Calculated properties

[HSE06] hafnium ruthenium nickel silicide (HfRuNiSi2) (I-4m2, No. 119), neutral ruthenium antisite on the hafnium site (Ru_Hf), 25-atom cell, μ_i = μ_i(pure element) (remark: doubtful: it includes the strain energy of another functional's geometry): formation energy = 3.1 eV
[r²SCAN] Nb6VPt intermetallic (I4/mmm, No. 139), neutral vanadium antisite on the niobium site (next to 12 Nb, 1 Pt and 1 V), 32-atom cell, μ_i = μ_i(pure element): formation energy = 0.1 eV
[PBEsol] magnesium cobalt nickel carbide (MgCoNi2C) (P4/mmm, No. 123), neutral nickel vacancy (V_Ni), 30-atom cell, μ_i = μ_i(pure element): formation energy = 0.9 eV
[N12] In3GaN2As2 (Cm, No. 8), neutral hydrogen in an interstitial position (H_i), 48-atom cell, μ_i = μ_i(pure element) (remark: doubtful: it includes the strain energy of another functional's geometry): formation energy = -0.1 eV
[HSE06] Ge6SSe4Te (P3m1, No. 156), neutral sulfur antisite on the selenium site (S_Se) (site 1 of 4), 36-atom cell, μ_i = μ_i(pure element): formation energy = 0.1 eV
[r²SCAN] MnCo7 intermetallic (Fm-3m, No. 225), neutral cobalt antisite on the manganese site (Co_Mn), 32-atom simulation cell, Co-rich chemical potentials (remark: doubtful): formation energy = -0.4 eV
[r²SCAN] FePt3Ni12 intermetallic (I4/mmm, No. 139), neutral nickel vacancy (V_Ni) (next to 2 Fe, 8 Ni and 2 Pt), 32-atom cell, μ_i = μ_i(pure element): formation energy = 1.5 eV
[r²SCAN] lanthanum tantalum nitride (LaTa2N4) (Cmcm, No. 63), neutral nitrogen vacancy (V_N) (next to 2 Ta), 42-atom cell, μ_i = μ_i(pure element): formation energy = 3.2 eV